Computed values

* Y2In3 (Cmce): r²SCAN resistivity–mean free path product along the worst axis 30.7 ×10⁻¹⁶ Ω m²
* K2Co(CO3)2·4H2O (P21/c): r2SCAN+U+rVV10 Pugh's ratio B/G 3.11, longitudinal elastic wave velocity (vl) 4.48 km s⁻¹, S-wave velocity VS 2.13 km s⁻¹, mean sound speed 2.39 km s⁻¹, Debye temperature (ΘD) 331 K, minimum lattice thermal conductivity 1.1 W m-1 K-1
* PuTl2TeSe4 (P2/m): HSE computed bandgap 0.00 eV
* Ag6SrSi2 (P4/mmm): r²SCAN mean atomic volume 19.0 Å3/atom
* Zn4FeMn (P4/mmm): r²SCAN minimum Fe–Zn interatomic distance 2.63 Å, Mn–Mn nearest-neighbor distance 2.68 Å, Zn–Zn nearest-neighbor distance 2.68 Å
* ScCuKF6 (C2): r²SCAN effective electron mass at 3° to the [101] direction 46 m_e, effective electron mass in the b direction 46 m_e
* Cu2LiCs2Br6 (C2/m): HSE computed spin-resolved band gap (one channel) 4.29 eV
* Ru3Sc3As2P (P-62m): r²SCAN Ru quadrupolar coupling constant CQ (absolute value) 10.2 MHz, position of the highest-frequency peak in the ruthenium NQR spectrum 3.06 MHz, main component Vzz of the EFG tensor at As -9.86 ×10²¹ V/m², η of the EFG at As 0.00, As quadrupolar coupling constant CQ (absolute value) 74.1 MHz, position of the highest-frequency peak in the arsenic NQR spectrum 37.1 MHz
* Ni5Si2P3 (Pbca): r²SCAN average Bader volume per Ni atom 10.9 Å3, average Bader volume per Si atom 12.0 Å3, average Bader volume per P atom 14.8 Å3
* Ir2FeAl (P4/mmm), 193Ir Mössbauer spectrum: r²SCAN Ir isomer shift relative to Ir metal -0.29 mm/s
* C2H3AgN3O4Re (P-1): r2SCAN+rVV10 in-plane effective electron mass m*e,∥ 23 m_e, electron density-of-states effective mass 12 m_e, electron effective density of states (Nc) at 300 K 1e+21 per cm³, splitting between the lowest and second-lowest conduction bands 0.00 eV, hole eff. mass 6.4 m_e, hole eff. mass (in-plane) 4.3 m_e
* YEuSi4N7 (P63mc): r²SCAN m(Eu) 6.87 μ_B
* Sn2GaBa2 (Amm2): r²SCAN N(EF) with SOC 0.43 per eV per atom
* Hf4AuAlC2 (P-6m2): r²SCAN minimum Hf–C interatomic distance 2.27 Å, minimum Hf–Au interatomic distance 2.93 Å, minimum Hf–Al interatomic distance 2.99 Å
* BaIn2Sn8 (C2/m): r²SCAN L* 88, a* value -1, color parameter b* 0.00, CIELAB chroma 1
* Au2BaGeTe2S2 (C2): r2SCAN+rVV10 S quadrupolar coupling constant CQ (absolute value) 20.2 MHz, position of the highest-frequency peak in the sulfur NQR spectrum 11.6 MHz
* Mg3IrIn (P21/m): r²SCAN formation energy from the elements -0.29 eV per atom
* Mo2Mn2NaO10H3 (C2/m): r2SCAN+U shifted to the HSE06 gap index of refraction along b at a wavelength of 589 nm 1.97, n at 589 nm along the indicatrix axis 10° from the crystallographic c axis 1.99, refractive index at 589 nm in a direction 36° from the a axis 2.09
* cubic Laves phase Ir2Sr: r²SCAN intraband plasma frequency 3.62 eV, root mean square (RMS) electron velocity on the Fermi surface 3.92 ×10⁵ m/s, resistivity–mean free path product (ρλ) 17.0 ×10⁻¹⁶ Ω m², spin polarization of the current 27 %
* SnInPt5 (P4/mmm): r²SCAN (remark: metallic, and in good metals electrons carry most of the heat) Pugh's ratio B/G 3.00, longitudinal elastic wave velocity (vl) 4.11 km s⁻¹, S-wave velocity VS 1.97 km s⁻¹, mean sound speed 2.22 km s⁻¹, Debye temperature (ΘD) 254 K, minimum lattice thermal conductivity 0.66 W m-1 K-1
* CrCuRbTe2S (P21/m): r2SCAN+rVV10 magnetic moment per atom 0.45 μB per atom
* Ni5CuSb2 (I4/mmm): r²SCAN L* 78, a* value 2, color parameter b* 10, CIELAB chroma 10
* Ga2Pt2ThLi (P-3m1): r²SCAN minimum Pt–Ga interatomic distance 2.54 Å, minimum Li–Ga interatomic distance 2.73 Å, minimum Th–Pt interatomic distance 3.10 Å
* NbTaCoO6 (P42nm): HSE computed bandgap 3.47 eV